{"formula": "InN₂Sc", "sg": "#166", "case": "(0001)-plane biaxial strain: -2%", "xc": "PBE", "E_strained − E_unstrained [meV per atom]": 13.34, "average in-plane stress (tensile positive) [GPa]": -8.957}
{"formula": "antiperovskite Cr₃GaN", "case": "(001)-plane biaxial strain: -3.6%", "xc": "SevenNet-0 (machine-learned potential)", "E_strained − E_unstrained [meV per atom]": 39.45, "average in-plane stress (tensile positive) [GPa]": -16.63}
{"formula": "thortveitite-type Mn₂O₇P₂", "case": "(100)-plane biaxial strain: +0.5%", "xc": "HSE06", "computed Eg [eV]": 4.55}
{"formula": "Si3Ge3N8", "sg": "R3", "case": "+3% uniaxial strain along [0001]", "xc": "PBEsol", "lattice parameter along the a axis [angstrom]": 9.351, "unit-cell parameter c [angstrom]": 5.950, "crystallographic density Dx [g/cm3]": 4.579, "avg. NN distance rNN [angstrom]": 1.777, "shortest center-to-vertex distance in the Si coordination polyhedron [angstrom]": 1.751, "largest Si–ligand distance in the first coordination shell [angstrom]": 1.790}
{"formula": "Fe₃Ge₄Mo", "sg": "#146", "xc": "PBEsol", "formation enthalpy [eV/atom]": -0.13}
{"formula": "SiGe", "sg": "Pmma", "case": "+5.4% shear strain between [010] and [100]", "xc": "Tersoff (force field)", "E_strained − E_unstrained [meV per atom]": 7.963, "shear stress [GPa]": 2.203}
{"formula": "HfO₆Pb₂Sn", "sg": "#99", "case": "external pressure of 10 GPa", "xc": "PBE", "V/N [Å^3/atom]": 13.5}
{"formula": "FeNi", "sg": "#221", "case": "external pressure of 7.5 GPa", "xc": "PBE", "lattice parameter along the a axis [angstrom]": 2.821, "crystallographic density Dx [g/cm3]": 8.475, "avg. NN distance rNN [angstrom]": 2.443, "shortest center-to-vertex distance in the Ni coordination polyhedron [angstrom]": 2.443, "largest Ni–ligand distance in the first coordination shell [angstrom]": 2.443, "volumetric change [%]": -3.846, "experiment": "FeNi (tetrataenite, P4/mmm) at ambient pressure: density 8.275 g/cm³ (calculated from cell)"}
{"formula": "NbO₄V", "sg": "#8", "xc": "PET-OMat-S (machine-learned potential)", "V/N [Å^3/atom]": 13.5}
{"formula": "AgAuCu₄Sn₄", "sg": "#6", "xc": "r²SCAN", "near-Fermi-level density of states (DOS, window half-width ≈ 0.2 eV) [states/eV per atom]": 0.331}
{"formula": "LaBiAl2O6", "sg": "P42/mcm", "xc": "HSEsol", "remark": "doubtful: the step to a band edge, which was taken from another method's bands, may not hold here", "computed smallest valence-to-conduction band gap at the same k-point [eV]": 4.258}
{"formula": "Ba₂O₆TiZr", "sg": "#225", "case": "(110)-plane biaxial strain: -0.8%", "xc": "PBE", "E_strained − E_unstrained [meV per atom]": 1.839, "average in-plane stress (tensile positive) [GPa]": -2.651}
{"formula": "Hf3S5Te", "case": "sheet, +6% biaxial strain in its plane", "xc": "PBEsol", "remark": "doubtful", "E_vac − E_VBM [eV]": 6.30}
{"formula": "Ti4PtZn", "sg": "C2/m", "xc": "SevenNet-0 (machine-learned potential)", "incompressibility [GPa]": 133}
{"formula": "SnSi3C4", "sg": "P-43m", "case": "+1% biaxial strain in the (111) plane", "xc": "PBEsol", "remark": "without LO-TO splitting", "ω_max(Γ) [cm⁻¹]": 768}
{"formula": "GeSi₇Sn₂", "sg": "#8", "case": "(010)-plane biaxial strain: +2%", "xc": "HSE06@PBE", "computed smallest valence-to-conduction band gap at the same k-point [eV]": 1.005}
{"formula": "AsGa₄Sb₃", "sg": "#115", "xc": "PBE", "lattice parameter along the a axis [angstrom]": 4.324, "unit-cell parameter c [angstrom]": 12.18, "crystallographic density Dx [g/cm3]": 5.244, "avg. NN distance rNN [angstrom]": 2.630}
{"formula": "BiO₆Pb₂V", "sg": "#123", "xc": "HSE06", "remark": "not the ground state", "net spin moment [μB/atom]": 0.10}
{"formula": "AlGaN₂", "sg": "#156", "case": "ordered, space group P3m1, 17% unlike pairs", "xc": "r²SCAN", "computed Eg [eV]": 3.04}
{"formula": "CsI₆NaPb₂", "sg": "#123", "xc": "LDA", "CBM effective mass [m_0]": 0.15}
{"formula": "Ta2O5", "sg": "Pmm2", "xc": "PBEsol", "lattice parameter along the a axis [angstrom]": 3.835, "lattice parameter b [angstrom]": 7.310, "unit-cell parameter c [angstrom]": 6.188, "crystallographic density Dx [g/cm3]": 8.461, "avg. NN distance rNN [angstrom]": 1.934, "shortest Ta nearest-neighbor distance [angstrom]": 1.921, "experiment": "Ta2O5 (phase not stated): density 8.2 g/cm³ (printed as specific gravity)"}
{"formula": "AlO₂Tl", "sg": "#227", "xc": "HSE06@PBE", "computed Eg [eV]": 3.50}
{"formula": "gamma′-Co₃Ta", "xc": "PBEsol", "crystallographic density Dx [g/cm3]": 12.87, "avg. NN distance rNN [angstrom]": 2.537, "lattice parameter along the a axis [angstrom]": 3.588, "average distance from the Ta site to its 12 nearest neighbors [angstrom]": 2.537, "experiment": "density 12.25 g/cm³ (α, Cu3Au type, X-ray density, metastable phase, X-ray diffraction), a = 3.647 Å (α, fcc)"}
{"formula": "TlInSe2", "sg": "I4/mcm", "xc": "PET-OMat-S (machine-learned potential)", "incompressibility [GPa]": 22}
{"formula": "MnRuSe₄", "sg": "#65", "xc": "LDA", "near-Fermi-level density of states (DOS, window half-width ≈ 0.2 eV) [states/eV per atom]": 0.871, "spin polarization near the Fermi level [%]": 15.83, "maximum site-projected spin moment [μB]": 2.775}
{"formula": "O₄SiSn", "sg": "#82", "xc": "PBEsol", "CBM effective mass [m_0]": 0.60}
{"formula": "CaCl₆LaNa", "sg": "#149", "xc": "PET-MAD-S 1.6 (machine-learned potential)", "isotropic shear modulus μ (Hill approximation) [GPa]": 11.64, "E_VRH [GPa]": 30.49, "C11 [GPa]": 40.45, "C12 [GPa]": 20.53, "C13 [GPa]": 21.42, "C33 [GPa]": 33.21}
{"formula": "BaHf₂O₆Sr", "sg": "#44", "xc": "HSE06+D3(BJ)-ATM", "computed smallest valence-to-conduction band gap at the same k-point [eV]": 5.540}
{"formula": "AlAsPSb", "sg": "#156", "xc": "PET-OMat-S (machine-learned potential)", "formation enthalpy [eV/atom]": -0.10}
{"formula": "CN₅Nb₅Ti", "sg": "#156", "case": "external pressure of 8 GPa", "xc": "TPSS", "near-Fermi-level density of states (DOS, window half-width ≈ 0.4 eV) [states/eV per atom]": 0.423}
{"formula": "Ge₃Si", "sg": "#156", "case": "(0001)-plane biaxial strain: +0.75%", "xc": "PBEsol", "lowest optical-branch frequency at the BZ center (negative for an imaginary mode) [cm⁻¹]": 49.80}
{"formula": "Li₂NbO₆Ta", "sg": "#5", "case": "uniaxially strained by +1.5% along [010]", "xc": "HSE06@PBE", "computed smallest valence-to-conduction band gap at the same k-point [eV]": 5.862}